DFT results

[r2SCAN] BaGaSiSrZn2 (No. 156), keeping the BaSrZn2SiSn lattice: mean nearest-neighbour distance = 2.877 angstrom, average of the 3 shortest interatomic distances from the Ga site = 2.586 angstrom
[r2SCAN] Mo3Sn2V6Zn (No. 71), keeping the V6Mo3Al2Zn lattice: mean nearest-neighbour distance = 2.576 angstrom, average of the 8 shortest interatomic distances from the Sn site = 2.677 angstrom
[PBEsol] monoclinic AgCNS, +3% shear, axes [010] and [100]: mean nearest-neighbour distance = 1.524 angstrom, minimum distance from Ag to its nearest neighbors = 2.093 angstrom, maximum first-shell bond length around silver = 2.110 angstrom
[r2SCAN] AgAu2In2Ni (No. 5), +3% biaxial strain in (010), no Poisson relaxation: mean nearest-neighbour distance = 2.680 angstrom, minimum distance from Au to its nearest neighbors = 2.643 angstrom, maximum first-shell bond length around gold = 3.156 angstrom
[r2SCAN] ZnTe (F-43m), +1.5% shear strain between [110] and [001]: mean nearest-neighbour distance = 2.640 angstrom, minimum distance from Te to its nearest neighbors = 2.640 angstrom, maximum first-shell bond length around tellurium = 2.653 angstrom
[PBEsol] AgSnTi (No. 216), keeping the ScAgSn lattice: mean nearest-neighbour distance = 2.782 angstrom, average of the 4 shortest interatomic distances from the Ti site = 2.782 angstrom
[r2SCAN] Co3NiRu4 (Im-3m), on the lattice of Co3NiMn4: mean nearest-neighbour distance = 2.478 angstrom, average of the 8 shortest interatomic distances from the Ru site = 2.478 angstrom
[HSE06] AgBr4CoCu (No. 82), [110] axis strained by +3%, remaining dimensions unchanged: mean nearest-neighbour distance = 2.486 angstrom, minimum distance from Ag to its nearest neighbors = 2.739 angstrom, maximum first-shell bond length around silver = 2.745 angstrom
[r2SCAN] CuTa (No. 187), keeping the TaAl lattice: mean nearest-neighbour distance = 2.859 angstrom, average of the 12 shortest interatomic distances from the Cu site = 2.889 angstrom
[r2SCAN] AlGa2P3 (No. 156), +2% biaxial strain in (0001), no Poisson relaxation: mean nearest-neighbour distance = 2.379 angstrom, minimum distance from Al to its nearest neighbors = 2.380 angstrom, maximum first-shell bond length around aluminum = 2.398 angstrom
[r2SCAN] CdZnSnSe4 (I-4), +2% biaxial strain in the (001) plane, other dimensions held: mean nearest-neighbour distance = 2.523 angstrom, minimum distance from Zn to its nearest neighbors = 2.480 angstrom, maximum first-shell bond length around zinc = 2.480 angstrom
[r2SCAN] Bi4HfPt4Ti2 (No. 121), keeping the HfTi2Pt4Sb4 lattice: mean nearest-neighbour distance = 2.653 angstrom, average distance from the Bi site to its first coordination shell = 2.841 angstrom
[r2SCAN] AsPPbZn (No. 160), keeping the ZnSnPAs lattice: mean nearest-neighbour distance = 2.455 angstrom, average of the 4 shortest interatomic distances from the Pb site = 2.642 angstrom
[PBEsol] La2N (No. 123), keeping the La2O lattice: mean nearest-neighbour distance = 2.539 angstrom, average of the 6 shortest interatomic distances from the N site = 2.547 angstrom
[r2SCAN] AsBi3Ge2Zn2 (No. 5), keeping the Zn2Sn2Bi3As lattice: mean nearest-neighbour distance = 2.643 angstrom, average of the 4 shortest interatomic distances from the Ge site = 2.767 angstrom
[r2SCAN] ordered Ga0.6Al0.4As (No. 119), keeping the Ga3Al2P5 lattice: mean nearest-neighbour distance = 2.365 angstrom, average of the 4 shortest interatomic distances from the As site = 2.366 angstrom
[r2SCAN] Al4FeNi3 (No. 123), +2.4% biaxial strain in (100), no Poisson relaxation: mean nearest-neighbour distance = 2.501 angstrom, minimum distance from Fe to its nearest neighbors = 2.470 angstrom, maximum first-shell bond length around iron = 2.470 angstrom
[r2SCAN] O2Ru2S4Sr (No. 5), +2% biaxial strain in (001), no Poisson relaxation: mean nearest-neighbour distance = 2.175 angstrom, minimum distance from Sr to its nearest neighbors = 2.503 angstrom, maximum first-shell bond length around strontium = 2.503 angstrom
[r2SCAN+D3(BJ)] Hf2SSe5Sn (No. 156), [11-20] axis strained by +2.4%, remaining dimensions unchanged: mean nearest-neighbour distance = 2.649 angstrom, minimum distance from Sn to its nearest neighbors = 2.686 angstrom, maximum first-shell bond length around tin = 2.714 angstrom
[HSE06] Ba4BiAsO8 (Cmmm), +1.5% uniaxial strain along [100], other dimensions held: mean nearest-neighbour distance = 2.195 angstrom, minimum distance from Bi to its nearest neighbors = 2.300 angstrom, maximum first-shell bond length around bismuth = 2.325 angstrom
[r2SCAN] Al4PAs2Sb (I-4), on the lattice of Ga4PAs2Sb: mean nearest-neighbour distance = 2.439 angstrom, average of the 4 shortest interatomic distances from the Al site = 2.483 angstrom
[r2SCAN] Ag3Au (No. 139), -3% biaxial strain in (001), no Poisson relaxation: mean nearest-neighbour distance = 2.818 angstrom, minimum distance from Ag to its nearest neighbors = 2.818 angstrom, maximum first-shell bond length around silver = 2.861 angstrom
[HSE06] AlHPRb (No. 186), +3% biaxial strain in (0001), no Poisson relaxation: mean nearest-neighbour distance = 2.137 angstrom, minimum distance from Al to its nearest neighbors = 1.663 angstrom, maximum first-shell bond length around aluminum = 1.663 angstrom
[PBEsol] HfO8Pb2Si (No. 119), keeping the HfSn2SiO8 lattice: mean nearest-neighbour distance = 1.852 angstrom, average distance from the Pb site to its first coordination shell = 2.138 angstrom